{"formula": "InGaZnO4 in a low-density amorphous state at 4.75 g/cm³", "case": "In atom (bonded to 5 O at 2.08 to 2.22 Å), defect-free, quenched sample 4", "xc": "LAK on r2SCAN geometries", "remark": "such values missed their lab check, which had only other elements; a learned potential made the glass", "¹¹⁵In NQCC (C_Q) [MHz]": -262}